PBEsol ΔSCF on r²SCAN+rVV10 geometries run on Ru(0001)-p(2×2)-O (θ = 1/4, hcp sites), surface O atom (bonded to 3 Ru, and to Al of the adsorbate; 0.1 Å above the adsorbate-free surface's top heavy atom) beside intact adsorbed AlMe2Cl, adsorption density 0.99 nm⁻² (remark: its lab check passed, but had no case like this) finished: core-level O 1s binding energy (from the Fermi level, calibrated to one measured line) = 530.92 eV
r²SCAN + Boltzmann transport with a constant mean free path run on Heusler Ni2CuSn, r2SCAN-relaxed structure (remark: this method missed its lab check; the lattice has imaginary phonons at 295 K in one or more functionals; the bands' parts of the mean Hall coefficient nearly cancel, so unequal scattering could change even its sign) finished: apparent carrier density from the size of the mean Hall coefficient at 295 K = 69.6 ×10²² cm⁻³, Hall mobility at 295 K per nm of mean free path = 0.126 cm²/(V s)
PBEsol at r²SCAN's lattice run on alpha-aluminium oxide, F_O, C2 geometry, q = +1 finished: mean distance from F to 2 Al neighbours (for the defect's F) = 1.939 Å
r²SCAN+rVV10 run on pyrrole adsorbed on Si(100)-(2×1), with one OH and one H on each dimer, and every OH on the same side of the row, undissociated, 0.85 molecules/nm² finished: deformation energy of the surface = 0.12 eV, deformation energy of the adsorbate = 0.01 eV, interaction energy of the deformed adsorbate and surface = -0.75 eV, nonlocal dispersion term of the adsorption energy = -0.20 eV
r2SCAN run on Cl at the Cu(111)/3C-SiC(111) coincidence interface with Si-terminated SiC, substituting on the most open Cu site, one solute atom per 0.72 nm², matched at 13:9 surface cells, rotated by 13.9°, SiC strained by -1.4% and -1.4% (remark: not checked against measurements; an idealized interface, with no sites tried inside the SiC) finished: segregation energy from a substitutional site in bulk Cu (negative if bound) = -0.12 eV
rev-vdW-DF2 run on NiSi(010) slab with one As atom substituted at the Ni site 5.0 Å below its Ni/Si-terminated surface, shortest axis b, longest axis c (remark: this method missed its lab check on pure metals) finished: substitution energy (As taken from gaseous AsH3 minus 3/2 H2, Ni returned to ferromagnetic solid Ni) = 2.68 eV
RPBE at r²SCAN's lattice run on beta-trisilicon tetranitride (P63/m, No. 176), H_i–C_Si, charge +1, C1 symmetry, local vibrational mode: the 2nd highest of 5, mainly a stretch of N-C finished: harmonic wavenumber = 1289 cm-1
ωB97M-V//ωB97X-D3(BJ) run on the gas-phase dissociative ionization e⁻ + SiMe3(NC4H8) → SiMe2(NC4H8) + CH3⁺ + 2 e⁻, ligand: pyrrolidino (remark: not checked against measurements) finished: thermochemical threshold energy at 0 K = 13.69 eV
PW6B95-D3(BJ)//ωB97X-D3(BJ) run on SiF4 + Al(CH3)2Cl → SiClF3 + Al(CH3)2F (gas-phase ligand exchange) (remark: not checked against measurements) finished: reaction enthalpy at 298 K = 31.1 kJ/mol
HSE06 run on monoclinic zirconium oxide (P21/c, No. 14), O_i–H_i, charge 0, spin 1/2, about C1 symmetry, nucleus: O with 3 Zr at 2.04 to 2.13 Å, 2.38 Å from the atom with the most spin (remark: this charge is never the stable one) finished: principal ¹⁷O hyperfine value (smallest in size) = -11.2 MHz, principal ¹⁷O hyperfine value (middle in size) = -11.6 MHz, principal ¹⁷O hyperfine value (largest in size) = -47.9 MHz, core-polarization part of the isotropic ¹⁷O hyperfine coupling = 10.1 MHz
r²SCAN-D4//ωB97X-D3(BJ) run on removal of one chlorine atom from an isolated WCl3(OH) molecule to leave WCl2(OH) (remark: not checked against measurements) finished: bond dissociation energy at 0 K = 3.91 eV
r2SCAN run on hexagonal GaN (P63mc) with Zn substituting for 6.25% of the Ga atoms (2.7×10²¹ cm⁻³), periodically doped with neutral impurities, r2SCAN cell parameters from before doping, excluding SOC (remark: not checked against measurements; one dopant per cell can't show mixed charge states) finished: number of free holes per dopant = 1